Simulation summary

r²SCAN with HSE06 band edges run on monoclinic LaY7O12 in #15, yttrium vacancy, site 4e at 0 0.72 0.25 (remark: further charges may be stable) finished: luminescence band width at 300 K for capture of an electron by the defect with charge -2 = 0.66 eV
r²SCAN with HSE06 band edges run on monoclinic KLiYF5 in #14, native fluorine interstitial finished: luminescence band width at 300 K for capture of an electron by the defect with charge 0 = 1.00 eV
r²SCAN with HSE06 band edges run on rhombohedral Ba6SrZr(BO3)6 in #148, aluminum substitutional on zirconium (remark: further charges may be stable) finished: luminescence band width at 300 K for capture of an electron by the defect with charge 0 = 0.77 eV
r²SCAN with HSE06 band edges run on CaZr2TeO8 in Cmmm, Zr on Ca's site (remark: further charges may be stable) finished: full width at half maximum of the emission band at 300 K for hole capture at charge 0 = 0.66 eV
r²SCAN with HSE06 band edges run on ferroelectric LiNbO3 in R3c, Ti on Nb's site (remark: further charges may be stable) finished: luminescence band width at 300 K for capture of an electron by the defect with charge 0 = 0.71 eV
r²SCAN with HSE06 band edges run on monoclinic CaGeSiO5 in #15, aluminum substitutional on germanium (remark: further charges may be stable) finished: luminescence band width at 300 K for capture of an electron by the defect with charge 0 = 0.77 eV
r²SCAN+rVV10 with HSE06 band edges run on monoclinic K3Al2As3 in #11, praseodymium substitutional on potassium, site 2e at 0.03 0.25 0.15 (remark: further charges may be stable) finished: full width at half maximum of the emission band at 300 K for hole capture at charge +1 = 0.26 eV
r²SCAN with HSE06 band edges run on orthorhombic CsNaTiO3 in #63, hydrogen interstitial finished: full width at half maximum of the emission band at 300 K for hole capture at charge 0 = 0.64 eV
DD-RSH-CAM run on α-Si3N4 in P31c, Rh on Si's site, site 6c at 0.08 0.51 0 finished: luminescence band width at 300 K for capture of an electron by the defect with charge 0 = 0.71 eV
HSE run on cubic Y2O3, sodium substitutional on yttrium, site 8a at 0 0 0 finished: luminescence band width at 300 K for capture of an electron by the defect with charge -1 = 0.69 eV
r²SCAN with HSE06 band edges run on cubic BaLa2O4 in #227, barium vacancy finished: luminescence band width at 300 K for capture of an electron by the defect with charge -1 = 0.64 eV
r²SCAN with HSE06 band edges run on rhombohedral Li8TaNb7O24 in #146, titanium substitutional on niobium, site 9b at 0.17 0.83 0.11 (remark: further charges may be stable) finished: luminescence band width at 300 K for capture of an electron by the defect with charge 0 = 0.71 eV